Computed values

Within MS-B86bl, SrPuO4 (space group R-3m) is found to have a largest local magnetic moment (spin contribution) of 2.541 Bohr magnetons.
Within DFT-PBEsol, the (001) Sc2FeAl4Ge2 surface (space group I4/mmm) (9.4 Å film) (remark: doubtful) is found to have an electronic density of states near the Fermi level (within about 0.2 eV) of 0.337 states/eV per atom.
Sn_Ga (site 3 of 3) in ordered In0.125Ga0.5Al0.375P (space group Pm) (1 in 8) was studied in DFT (r2SCAN), where its a equals 6.789 angstrom, its unit cell dimension b equals 7.834 angstrom, its length of lattice vector c equals 6.789 angstrom, its ⟨d_NN⟩ (dopant site, 4-fold coordination) equals 2.555 angstrom and its relative change in volume per atom equals 1.702 %.
Au_Ir× in Sr2IrAuIn4 (space group Amm2) (32-atom cell, from the pure elements) was studied in hybrid DFT (HSE06) (remark: doubtful: it includes the strain energy of another functional's geometry), where its formation enthalpy equals -0.4 eV.
the (010) CsHgBrI2 surface (space group P21/m) (10.1 Å film) was studied in DFT-PBEsol, where its ionization energy equals 6.0 eV.
Mo2CoRh5 (space group Amm2) was studied in MACE-MPA-0 (machine-learned potential), where its ΔH_f equals -0.2 eV per atom.
The (10-10) surface of Zr2Ta3Ir (space group P63/mmc) (14.3 Å film) was studied in hybrid DFT (HSE06), where its electronic density of states near the Fermi level (within about 0.2 eV) equals 0.750 states/eV per atom.
The (100) surface of Ra2GeO4 (space group I4/mmm) (10.1 Å film) was studied in HISS (remark: doubtful: it includes the strain energy of another functional's geometry), where its surface formation energy equals 0.9 J/m^2.